Computed values

| Compound | Space group | Method | Result |
|---|---|---|---|
| KLiPbF<sub>6</sub> | #163 | r2SCAN shifted to the HSE06 gap | refractive index at long wavelengths 1.46; electronic permittivity 2.12; refractive index at 589 nm 1.47; birefringence at long wavelengths 0.022; birefringence at 589 nm 0.024; Abbe number 47 |
| Cu2ZnSiTe3S | Cm | DFT (r2SCAN) | distance to the next valence band 0.09 eV |
| Sr3Fe2O6 | R-3c | r2SCAN+U | largest spin moment within a sphere 3.98 μB; best other order less best altermagnet -9.0 meV per magnetic atom |
| C<sub>28</sub>H<sub>28</sub>CuN<sub>2</sub>O<sub>8</sub> | #2 | r2SCAN+rVV10 | effective density of valence states at 300 K 3.6e+20 per cm³; distance to the next valence band of its spin 0.43 eV; distance to the valence top of the other spin 0.00 eV |